* tin-oxo resist model compound Sn(CH3)(OH)2-OSn(OH)2CH3 undergoing Sn–O cleavage by H2SO4 in aqueous medium, 3 extra explicit H2O, [preassociated etchant] = 1 M, via initial coordination of the entering group to the metal: ωB97M-V/C-PCM//B3LYP-D4 (remark: this method missed its lab check; includes the metal's uptake of water; the metal may hold too few waters; forms with a further bridge, which can be much lower, were left out) Gibbs energy of the reactant complex relative to the separated reactants (25 °C) -55.0 kJ/mol, Gibbs energy of the first transition state relative to the separated reactants (Sn-O forms, 25 °C) -52.0 kJ/mol, Gibbs energy of the intermediate relative to the separated reactants (with the bond whole and a new group other than water on the metal, 25 °C) -102.0 kJ/mol, Gibbs energy of the second transition state relative to the separated reactants (Sn-O breaks, 25 °C) -67.9 kJ/mol, Gibbs energy of the product complex relative to the separated reactants (25 °C) -64.4 kJ/mol
* reaction in water in which H2SO5 oxidizes the Si–C bond of Si(OSiH3)3-CH3 (a molecular model of an organosilicate low-k material), extra explicit H2O: 3, etchant: 1 M and preassociated, oxidation: multistep: r2SCAN-D4/SMD//B3LYP-D4 (remark: this method missed its lab check) Gibbs energy of the reactant complex relative to the separated reactants (25 °C) 28.6 kJ/mol, Gibbs energy of the first transition state relative to the separated reactants (Si-O forms and 2 H transfers, 25 °C) 111.6 kJ/mol, Gibbs energy of the intermediate relative to the separated reactants (adduct, 25 °C) 105.4 kJ/mol, Gibbs energy of the second transition state relative to the separated reactants (C-O forms, Si-C breaks, O-O breaks and H transfer, 25 °C) 120.6 kJ/mol, Gibbs energy of the product complex relative to the separated reactants (25 °C) -305.7 kJ/mol
* acid hydrolysis of the Si–N bond in the silicon nitride cluster model Si(NH2)2F-NHSiH3 by H3O⁺ in aqueous solution, 4 additional explicit water molecules, 1 M etchant, associative mechanism: LC-ωPBE-D3(BJ)/SMD//B3LYP-D4 (remark: this method missed its lab check) Gibbs energy of the reactant complex relative to the separated reactants (25 °C) -2.7 kJ/mol, Gibbs energy of the first transition state relative to the separated reactants (Si-O forms, 25 °C) 14.8 kJ/mol, Gibbs energy of the first intermediate relative to the separated reactants (adduct, 25 °C) -19.3 kJ/mol, Gibbs energy of the third transition state relative to the separated reactants (H transfer, 25 °C) -25.5 kJ/mol, Gibbs energy of the third intermediate relative to the separated reactants (adduct, 25 °C) -51.8 kJ/mol, Gibbs energy of the fourth transition state relative to the separated reactants (Si-N breaks, 25 °C) -14.2 kJ/mol
* aqueous cleavage of the Si-Si bond of SiH2(OH)-SiH2PH2 (a cluster model of phosphorus-doped silicon) by OH⁻, 3 additional explicit water molecules, 1 M etchant, associative mechanism: r2SCAN-D4/SMD//B3LYP-D4 (remark: this method missed its lab check) Gibbs energy of the reactant complex relative to the separated reactants (25 °C) -18.5 kJ/mol, Gibbs energy of the first transition state relative to the separated reactants (Si-O forms and 2 H transfers, 25 °C) 35.0 kJ/mol, Gibbs energy of the first intermediate relative to the separated reactants (adduct, 25 °C) 17.8 kJ/mol, Gibbs energy of the second intermediate relative to the separated reactants (with the bond broken and a new group on the center, 25 °C) -12.8 kJ/mol, Gibbs energy of the third transition state relative to the separated reactants (H transfer, 25 °C) -14.5 kJ/mol, Gibbs energy of the product complex relative to the separated reactants (25 °C) -100.5 kJ/mol
* breaking of the Si-N bond by HF2⁻(aq) in SiN_x modeled as the cluster Si(NHSiH3)2F-NHSiH3, 3 additional explicit water molecules, 1 M etchant, associative mechanism: PBE0-D3(BJ)/SMD//B3LYP-D4 (remark: this method missed its lab check) Gibbs energy of the reactant complex relative to the separated reactants (25 °C) 21.5 kJ/mol, Gibbs energy of the first transition state relative to the separated reactants (Si-F forms, 25 °C) 45.7 kJ/mol, Gibbs energy of the first intermediate relative to the separated reactants (adduct, 25 °C) 20.4 kJ/mol, Gibbs energy of the second transition state relative to the separated reactants (2 H transfers, 25 °C) 33.4 kJ/mol, Gibbs energy of the second intermediate relative to the separated reactants (adduct, 25 °C) 7.3 kJ/mol, Gibbs energy of the third transition state relative to the separated reactants (Si-N breaks, 25 °C) 22.7 kJ/mol
* oxidative attack of H2O2 together with NH3 on the Si–Si bond of the silicon model cluster Si(OH)3-SiH3 in water, extra explicit H2O: 3, etchant: 1 M and preassociated, oxidation: multistep: r2SCAN-D4/SMD//B3LYP-D4 (remark: this method missed its lab check) Gibbs energy of the reactant complex relative to the separated reactants (25 °C) 13.3 kJ/mol, Gibbs energy of the first transition state relative to the separated reactants (Si-O forms, 25 °C) 41.0 kJ/mol, Gibbs energy of the intermediate relative to the separated reactants (adduct, 25 °C) 23.5 kJ/mol, Gibbs energy of the second transition state relative to the separated reactants (Si-O forms, Si-Si breaks, O-O breaks and H transfer, 25 °C) 15.0 kJ/mol, Gibbs energy of the product complex relative to the separated reactants (25 °C) -523.9 kJ/mol
* breaking of the Si-N bond by OH⁻(aq) in SiN_x modeled as the cluster Si(NH2)3-N(SiH3)2, 3 additional explicit water molecules, 1 M etchant, associative mechanism: DLPNO-CCSD(T)/CBS//B3LYP-D4 plus ωB97M-V/SMD solvation (remark: this method missed its lab check) Gibbs energy of the reactant complex relative to the separated reactants (25 °C) 36.5 kJ/mol, Gibbs energy of the first transition state relative to the separated reactants (Si-O forms, 25 °C) 66.4 kJ/mol, Gibbs energy of the intermediate relative to the separated reactants (adduct, 25 °C) 39.6 kJ/mol, Gibbs energy of the second transition state relative to the separated reactants (Si-N breaks, 25 °C) 60.4 kJ/mol, Gibbs energy of the product complex relative to the separated reactants (25 °C) -19.7 kJ/mol
* H2F3⁻ attack on a Si(GeH3)(OH)2-GeH3 cluster representing SiGe with Si–Ge bond rupture in aqueous medium, 3 additional explicit water molecules, 1 M etchant, associative mechanism: ωB97M-V/SMD//B3LYP-D4 (remark: this method missed its lab check) Gibbs energy of the reactant complex relative to the separated reactants (25 °C) 13.5 kJ/mol, Gibbs energy of the first transition state relative to the separated reactants (Si-F forms and H transfer, 25 °C) 43.7 kJ/mol, Gibbs energy of the first intermediate relative to the separated reactants (adduct, 25 °C) 19.2 kJ/mol, Gibbs energy of the second transition state relative to the separated reactants (2 H transfers, 25 °C) 37.0 kJ/mol, Gibbs energy of the second intermediate relative to the separated reactants (adduct, 25 °C) 31.7 kJ/mol, Gibbs energy of the third transition state relative to the separated reactants (Si-Ge breaks, 25 °C) 34.0 kJ/mol
* Si–C bond cleavage in the SiC or SiCO cluster model Si(OH)2F-CH2SiH3 by OH⁻ in aqueous solution, 3 additional explicit water molecules, 1 M etchant, associative mechanism: r2SCAN-D4/SMD//B3LYP-D4 (remark: this method missed its lab check) Gibbs energy of the reactant complex relative to the separated reactants (25 °C) -25.0 kJ/mol, Gibbs energy of the first transition state relative to the separated reactants (Si-O forms and 2 H transfers, 25 °C) 30.2 kJ/mol, Gibbs energy of the intermediate relative to the separated reactants (adduct, 25 °C) 1.0 kJ/mol, Gibbs energy of the second transition state relative to the separated reactants (Si-C breaks and H transfer, 25 °C) 89.1 kJ/mol, Gibbs energy of the product complex relative to the separated reactants (25 °C) -101.9 kJ/mol
* aqueous Ge-Sn oxidation by CH3CO3H (GeSn cluster model: GeH2(OH)-SnH3), one-step oxidation, [etchant] = 1 M, 3 extra explicit H2O: ωB97M-V/C-PCM//B3LYP-D4 (remark: this method missed its lab check) Gibbs energy of the reactant complex relative to the separated reactants (25 °C) 24.2 kJ/mol, Gibbs energy of the product complex relative to the separated reactants (25 °C) -361.1 kJ/mol
* the aqueous cleavage of the Si-O bond of Si(CH3)2F-OSiH3 (a cluster model of a low-k organosilicate) by acid hydrolysis with H3O⁺, 3 further explicit waters, etchant at 1 mol/L, associative path: ωB97M-V/C-PCM//B3LYP-D4 (remark: this method missed its lab check; probably too high, as the hydronium must stay beside the bond) Gibbs energy of the reactant complex relative to the separated reactants (25 °C) 40.9 kJ/mol, Gibbs energy of the first transition state relative to the separated reactants (Si-O forms and 2 H transfers, 25 °C) 95.5 kJ/mol, Gibbs energy of the product complex relative to the separated reactants (25 °C) 59.9 kJ/mol
* Si(OH)2F-OSi(OH)3 + HF2⁻ + NH4⁺ reaction (aqueous, Si-O cleavage, SiO2 cluster model), associative reaction path, 1 M etchant as a preformed complex, 3 added explicit waters: ωB97M-V/SMD//B3LYP-D4 (remark: this method missed its lab check) Gibbs energy of the reactant complex relative to the separated reactants (25 °C) 12.1 kJ/mol, Gibbs energy of the first transition state relative to the separated reactants (Si-F forms, 25 °C) 25.7 kJ/mol, Gibbs energy of the first intermediate relative to the separated reactants (adduct, 25 °C) 10.7 kJ/mol, Gibbs energy of the second intermediate relative to the separated reactants (adduct, 25 °C) 39.0 kJ/mol, Gibbs energy of the third transition state relative to the separated reactants (Si-O breaks, 25 °C) 41.6 kJ/mol, Gibbs energy of the product complex relative to the separated reactants (25 °C) -12.3 kJ/mol